Calculated properties

Au2In3Sr3 (Cmcm) / r2SCAN / perceptual lightness L* 79 / CIELAB a* -2 / b* (CIELAB color) 7 / C*ab 7
IrRh6Zn (P4/mmm) / r2SCAN / shear modulus 138 GPa / Young's modulus of elasticity 352 GPa / Poisson's coefficient ν 0.28 / density 13.2 g/cm³ / bulk modulus under hydrostatic loading 264 GPa / universal anisotropy index A^U 0.26
Cu2Ga5Ti5 (C2/m) / r2SCAN (remark: metallic, and in good metals electrons carry most of the heat) / bulk/shear modulus ratio 1.70 / longitudinal sound velocity 5.86 km s⁻¹ / shear wave velocity 3.36 km s⁻¹ / average speed of sound 3.73 km s⁻¹ / θ_Debye 449 K / theoretical minimum κL 1.1 W/(m·K)
ZrPd6Te (P4/mmm) / r2SCAN / σ_abs/V for a small spherical nanoparticle in water at λ = 400–700 nm 12 μm²/μm³ / σ_abs/V for a small spherical nanoparticle in water at λ = 700–1350 nm 6.0 μm²/μm³
Fr3O4Pt (I4/mmm) / r2SCAN + spin-orbit coupling / magnetic anisotropy constant K 13.3 MJ/m³ / magnetocrystalline anisotropy energy 16 meV per magnetic atom
AuClO3Se (P-1) / r2SCAN+rVV10 / elastic stiffness C44 12.3 GPa / elastic stiffness C55 8.5 GPa / elastic stiffness C66 9.3 GPa / elastic stiffness C14 4.6 GPa / elastic stiffness C15 3.7 GPa / elastic stiffness C16 0.7 GPa
Mg2PdSn (P6_3/mmc) / r2SCAN / perceptual lightness L* 81 / CIELAB a* 2 / b* (CIELAB color) 2 / C*ab 3
Al4La6Pt13 (Im-3m) / r2SCAN / shear modulus 42.8 GPa / Young's modulus of elasticity 116 GPa / Poisson's coefficient ν 0.36 / density 12.5 g/cm³ / bulk modulus under hydrostatic loading 137 GPa / universal anisotropy index A^U 0.85
La3Ti4O12 (Pnma) / r2SCAN+U / electron DOS mass mde 3.4 m_0 / effective conduction band density of states (300 K) 1.6e+20 cm^-3 / separation between the lowest conduction band and the next one of the same spin 0.00 eV / separation between Ec↑ and Ec↓ 0.11 eV / hole eff. mass 1.2 m_0 / effective hole mass for density of states calculations 4.7 m_0
CoNiPt (I4mm) / r2SCAN / DOS at the Fermi level 0.74 per eV per atom
InN2Ti4Zn (P-6m2) / r2SCAN / Ti–N nearest-neighbor distance 2.08 Å / Ti–Zn nearest-neighbor distance 2.80 Å / Ti–In nearest-neighbor distance 2.97 Å
LiBaScF6 (P-31c) / r2SCAN / E above hull 39 meV atom⁻¹ / cohesive energy of the solid 5.43 eV/atom / density 3.63 g/cm³
AmCu2F8Na (I422) / r2SCAN+U / Cu spin moment magnitude (with SOC) 0.76 Bohr magnetons / Am spin moment magnitude (with SOC) 5.25 Bohr magnetons / total spin moment M_spin with spin–orbit coupling (SOC) 3.85 μB per formula unit
Li2Pd3Ag4 (C2/m) / r2SCAN / number of 4d electrons per palladium atom in filled states 9.6 / normalized first moment of the occupied Pd 4d projected density of states about EF -2.20 eV / number of 4d electrons per silver atom in filled states 9.9 / normalized first moment of the occupied Ag 4d projected density of states about EF -4.63 eV
CeMg2Ni9 (R-3m) / r2SCAN / principal EFG component Vzz at the Mg site 0.07 ×10²¹ V/m² / EFG asymmetry parameter η at the Mg site 0.00 / magnitude of CQ(Mg) 0.353 MHz / highest zero-field quadrupole resonance frequency of the Mg nuclei 0.106 MHz
FeO9Sr3Tc2 (P-3m1) / r2SCAN+U / strontium 4d density of states at the Fermi energy per eV per strontium atom 0.026 / iron 3d density of states at the Fermi energy per eV per iron atom 0.003 / technetium 4d density of states at the Fermi energy per eV per technetium atom 1.02 / oxygen 2p density of states at the Fermi energy per eV per oxygen atom 0.19
Fe2O24P6TiV3 (P1) / r2SCAN+U / principal EFG component Vzz at the Ti site -1.13 ×10²¹ V/m² / EFG asymmetry parameter η at the Ti site 0.89 / magnitude of CQ(Ti) 6.76 MHz / highest zero-field quadrupole resonance frequency of the Ti nuclei 1.32 MHz
Sc8CoPt2 (C2/m) / r2SCAN / elastic stiffness C11 127 GPa / elastic stiffness C12 58.2 GPa / elastic stiffness C13 52.2 GPa / elastic stiffness C22 146 GPa / elastic stiffness C23 60.7 GPa / elastic stiffness C33 127 GPa
La3Rh2Si4Zn2 (Immm) / r2SCAN / number of 3d electrons per zinc atom in filled states 9.9 / normalized first moment of the occupied Zn 3d projected density of states about EF -7.63 eV / number of 3p electrons per silicon atom in filled states 3.1 / normalized first moment of the occupied Si 3p projected density of states about EF -2.79 eV
Al4CuPd5 (P4/mmm) / r2SCAN / ε″ (interband, 0.5 eV) 41 / ε″ (interband, 0.75 eV) 19 / ε″ (interband, 1 eV) 14 / ε″ (interband, 1.25 eV) 10 / ε″ (interband, 1.5 eV) 14 / ε″ (interband, 2 eV) 6.6
Ca2GaZn (Fm-3m) / r2SCAN / unscreened Drude ħω_p 5.50 eV / energy of the lowest-lying plasmon 11.28 eV / quasi-static Q_LSPR (−ε1/ε2) at 633 nm 0.50 / fraction of incident sunlight absorbed by an opaque specimen 34 % / luminous transmittance of a 10 nm thick film 35 % / average interband ε₂ between 800 and 2500 nm 17
C14H12F2N2O3 (P-1) / r2SCAN+rVV10 / number of 2p electrons per nitrogen atom in filled states 3.8 / mean energy of the filled nitrogen 2p states measured from the valence band edge -6.92 eV / number of 2p electrons per fluorine atom in filled states 5.3 / mean energy of the filled fluorine 2p states measured from the valence band edge -6.21 eV
La5BiSb4 (Immm) / r2SCAN+rVV10 / atomic volume 35.1 Å^3/atom
SrBi2PdO6 (R3) / r2SCAN / enthalpy of formation -1.35 eV/atom